DFT results

Within ωB97M-V//ωB97X-D3(BJ), the gas-phase reaction Hf(CH3)2Cp2 + Si(OH)(OSiH3)3 → Hf(OSi(OSiH3)3)(CH3)2Cp + CpH (second reactant: a molecular model of a lone silanol; surface modeled: silica) is found to have a Eckart tunneling factor at the highest transition state (100 °C) of 3, a Eckart tunneling factor at the highest transition state (200 °C) of 1.9, a Eckart tunneling factor at the highest transition state (300 °C) of 1.6 and a Eckart tunneling factor at the highest transition state (400 °C) of 1.4.